First-principles data

monoclinic hafnium dioxide, oxygen–hafnium divacancy (VO–VHf), charge -3, spin 1/2, on the O site with 3 Hf at a mean 2.08 Å, about C1 symmetry, nucleus: Hf with 6 O at 2.04 to 2.24 Å, 3.38 Å from the atom with the most spin by DD-PBE0 on HSE06 geometries (remark: hardly checked against measurements for such a metal; the orbital term is left out, and may be large; the isotropic part lacks core polarization) → isotropic ¹⁷⁷Hf hyperfine coupling a 152 MHz, axial ¹⁷⁷Hf hyperfine coupling b (A∥ = a + 2b) 11.6 MHz